DFT results

formula; space group; system; method; result
Sc6As2S; No. 12; -; PET-OMat-S (machine-learned potential); energy of formation -1.08 eV/atom
IrCuO4; No. 109; neutral O vacancy (next to 1 Cu and 2 Ir), periodic cell with 24 atoms; DFT (PBEsol); density of states within about 0.4 eV of the Fermi level 0.638 states/eV per atom
Ti3Ni2; No. 123; (1 1 0) surface, film thickness 6.3 Å; HSE06 hybrid DFT; work function 3.89 eV
Ti2MnTe6; No. 164; neutral Mn self-interstitial, periodic cell with 36 atoms; PBEsol+DMFT; "largest lasting moment of a d shell in the paramagnet 3.803 μB; largest instantaneous moment of a d shell 3.909 μB"